Within r²SCAN, La interstitial in a-HfSiO4 (q = +3, average of the lowest-energy sites of the cells) (remark: this method missed its lab check; a learned potential made the glass) is found to have a distance from La to its nearest atom of 2.37 Å.
La interstitial in a-Si4O5N2 (q = 0, average of the lowest-energy sites of the cells) was studied in r²SCAN (remark: this method missed its lab check; a learned potential made the glass), where its distance from La to its nearest atom equals 2.26 Å.